InSe2 in C2/m by MACE-MPA-0+D3(BJ) (machine-learned potential) => atomic volume 26.0 Å³ per atom